First-principles data

A15 Mo3Al (Pm-3n) was studied in DFT (PBEsol), where its atomic volume equals 14.9 Å³/atom.